DFT results

orthorhombic Sc₂Ni₄Ga₃ (100) (space group Cmce) (no spin) was studied in r2SCAN, where its surface energy equals 1.71 J m⁻². rhombohedral V₃MoO₆ (space group R3) was studied in r²SCAN+U, with HSE06's ε∞, where its max. k_t² equals 0.7 %, its maximum piezoelectric voltage constant g33 equals 15.4 mV m/N, its highest thin-film figure of merit for energy harvesting (e31,f²/ε) equals 10.7 GPa and its maximum thickness-shear electromechanical coupling coefficient k² equals 3.9 %. rhombohedral MgCN₂ (space group R3̄m) was studied in r2SCAN, where its ρ_calc equals 2.46 g cm⁻³, its decomposition energy (negative if stable) equals -317 meV atom⁻¹ and its cohesive energy per atom equals 5.48 eV per atom. Within r2SCAN, tetragonal ZrNbSb (space group I4/mmm) is found to have a shear modulus G of 43 GPa and a modulus of elasticity in tension of 116 GPa. Y5W2O12 (space group C2/m) was studied in r²SCAN+U, where its shear modulus G equals 79 GPa and its modulus of elasticity in tension equals 206 GPa. Within r²SCAN+U, monoclinic Pr₂MnTiO₆ (space group P2₁/c) (remark: 4f moments left out) is found to have a maximum local magnetic moment of 4.18 μB, a saturation magnetization of 0.00 T and an energy change from FM to the most stable non-FM ordering of -3 meV per magnetic atom. trigonal Mo₂TeS₃ (space group P3m1) was studied in vdW-DF-cx, where its formation energy from the elements equals -0.75 eV per atom. cubic MgMo₂O₄ (space group Fd3̄m) (temperature: 300) was studied in Boltzmann equation in r²SCAN+U (remark: without scattering by spins), where its κl,avg at T = 300 K from r²SCAN+U equals 17.62 W/m·K, its lattice thermal conductivity along the least conductive direction at 300 K (BTE, r2SCAN+U) equals 16.93 W/m·K and its κL,max/κL,min at 300 K from the r²SCAN+U phonon BTE equals 1.12. trigonal Rb₂Sc₂In₂O₇ (space group P3̄1m) was studied in MPB, on r²SCAN with the gap of HSE06, where its lower wavelength bound of a waveguide's anomalous-dispersion regime equals 714 nm. Within r2SCAN, Ag2MgSiTeS3 (space group Cm) is found to have a net spin moment of 0.00 Bohr magnetons per atom. Within Meep, on r²SCAN+D4 with the gap of HSE06, rhombohedral Sb₂Se₃ is found to have a wire-grid polarisation extinction ratio for 248 nm light of 19.5 dB and a wire-grid polarizer transmittance at 248 nm of 51 %. Within r2SCAN, PbCu2O2 (space group C2/c) is found to have a lattice contribution to the thermal conductivity along a at 300 K (Boltzmann transport, r2SCAN functional) of 3.41 W/m·K, a κph(300 K) parallel to b from the Peierls–Boltzmann equation at the r²SCAN level of 2.58 W/m·K, a lattice contribution to the c-axis thermal conductivity at 300 K from Boltzmann transport theory at the r2SCAN level of 3.33 W/m·K, a κ-weighted median phonon MFP (r2SCAN, BTE, 300 K) of 19.1 nm, a κL (avg., isotopically pure, 300 K, r2SCAN-BTE) of 2.95 W/m·K and a 4-phonon to total scattering rate ratio for heat-carrying modes (phonon BTE, r2SCAN, 300 K) of 19.7 %. Within HSE06, monoclinic Sb₂As₃Se₉ (space group P2₁/c) is found to have a computed minimum direct band gap of 1.75 eV. Within r²SCAN+rVV10, the (112) surface of La4Cu2O (space group I4/mmm) is found to have a work function of 3.16 eV. triclinic BiZrO₄ (12̄0) (space group P1̄) was studied in r²SCAN+rVV10, where its surface energy equals 1.06 J m⁻². Within r2SCAN, hexagonal Mg₃Ag (space group P6₃/mmc) is found to have a shear modulus G of 28 GPa and a modulus of elasticity in tension of 71 GPa.